Computed values

crystal, symmetry, functional, remark, electron effective mass [m₀]
MgTl₂Se₄, R3̄m, r2SCAN+D3(BJ), doubtful: the gap is so narrow that the bands may be inverted, 0.06
Pb₃MgS₃Se, R3m, HLE17, -, 0.35